Calculated properties

Formula & System & Method & Remark & Result \\
\hline
bare Cu(111) slab & Zn atom (bonded to 3 Cu of the surface) of the adsorbed product of the step ZnEt* → Zn* + Et* (earlier: ZnEt2 dissociates at its bond to Et), coverage 1.14 per nm² & RPBE ΔSCF on r2SCAN+rVV10 geometries & not checked against measurements; the product may have lower forms & work-function-corrected Zn 2p3/2 core-level shift relative to Zn bonded to 2 C in gaseous ZnEt2 (adsorbate-free surface Φ added) -2.16 eV \\
fluorinated wurtzite ZnO(10-10) (F coverage 11.9 nm⁻²) & surface Zn atom (bonded to 3 F and O, and to Cl of the adsorbate; 1.3 Å below the adsorbate-free surface's top heavy atom) beside intact adsorbed MoO2Cl2, coverage 0.75 per nm² & r2SCAN ΔSCF on r2SCAN+rVV10 geometries & its lab check passed, but had no case like this; the surface is metastable, as it has a lower form; partly dissociated, with a bond stretched by over 18%; at best metastable, as a reacted form is lower; a bond of the surface opens & EB(Zn 2p3/2) − EB(substrate Zn 2p3/2) 0.37 eV; Zn 2p3/2 CLS in the initial-state approximation, relative to the substrate peak -0.40 eV; final-state relaxation term in BE(Zn 2p3/2) − BE(substrate Zn 2p3/2) 0.77 eV \\